Computed values

| formula | space group | method | remark | E_mix (ref. Co3CuAl2 and Co3RuAl2, both P4mm) [meV per atom] |
|---|---|---|---|---|
| Co6CuRuAl4 | I4mm, #107 | PBEsol+SOC | doubtful: the cell and its end members may not have kept one structure | 16.79 |